Computed values

r2SCAN+rVV10 gives CsCuHg$_{5}$As$_{4}$Se$_{12}$ (I-4) a formation energy of -0.32 eV per atom.

r2SCAN+rVV10 gives InCTe (P-6m2) a formation energy of -0.28 eV per atom.

GGA-PBEsol gives Fr$_{2}$Rb$_{2}$Se (R-3m) a formation energy of -0.57 eV per atom.

optB86b-vdW gives YGeTe4 (P4/nmm) a formation energy of -0.66 eV per atom.

r²SCAN predicts that KAsP$_{2}$O$_{7}$ (P2$_{1}$/c) has a formation energy of -2.11 eV per atom.

r²SCAN predicts that TiNb$_{2}$W$_{2}$C$_{5}$ (R-3m) has a formation energy of -0.46 eV per atom.

r²SCAN predicts that Ge$_{2}$MoN$_{4}$ (P6$_{3}$/mmc) has a formation energy of -0.35 eV per atom.

As measured, MoN (phase not stated) has a formation enthalpy of -17 kcal/mol. r²SCAN predicts that WC-type MoN (P-6m2) has a formation energy of -0.39 eV per atom.

r²SCAN predicts that LuGaO$_{3}$ (P6$_{3}$cm) has a formation energy of -2.99 eV per atom.

r2SCAN+U predicts that Fe$_{3}$RuO$_{6}$ (R3) has a formation energy of -1.49 eV per atom.

r2SCAN+rVV10 gives Cs$_{3}$Rb$_{6}$Tl$_{3}$Re$_{12}$Te$_{29}$Se (R3) a formation energy of -0.48 eV per atom.

r2SCAN+U predicts that HfV$_{3}$O$_{9}$ (Cmc2$_{1}$) has a formation energy of -2.68 eV per atom.

r2SCAN+D4 predicts that WO$_{2}$(SeO$_{3}$) (P2$_{1}$/m) has a formation energy of -1.61 eV per atom.

In experiments on CdMg (Pmma), the formation enthalpy is -16.7 kJ/mol, or -0.0867 eV/atom (298 K). r²SCAN gives ordered Mg$_{0.5}$Cd$_{0.5}$ (P-6m2) (ISPIN = 1) a formation energy of -0.06 eV per atom.

r²SCAN predicts that YBiGaSbO$_{7}$ (Ima2) has a formation energy of -2.21 eV per atom.

HSE gives SrScO(BO3) (Pnma) a formation energy of -3.19 eV per atom.

r²SCAN gives MgZn$_{2}$As$_{2}$ (Ibca) a formation energy of -0.38 eV per atom.

r²SCAN gives Sr$_{2}$LaCu$_{3}$O$_{7}$ (Pmmm) a formation energy of -2.04 eV per atom.

r²SCAN gives Cs4Hg3Cd3Te6S2 (C2) a formation energy of -0.79 eV per atom.

r²SCAN gives Li2CdSiTe4 (I-4) a formation energy of -0.64 eV per atom.

r²SCAN predicts that Ta$_{2}$Se (P4/nmm) has a formation energy of -0.53 eV per atom.

r²SCAN gives Na$_{2}$AgAl$_{4}$Ge$_{2}$ (I4/mmm) a formation energy of -0.18 eV per atom.

r²SCAN gives Sc2S (P-3m1) a formation energy of -1.40 eV per atom.

r2SCAN+rVV10 gives KMgBr$_{3}$ (Pnma) a formation energy of -1.84 eV per atom.